* S (space group P21/c), at 8 GPa: B1WC theoretical direct band gap 2.895 eV
* monoclinic Cd₃Be₂STe₄ (space group Cm, no. 8): HSE12s theoretical direct band gap 2.045 eV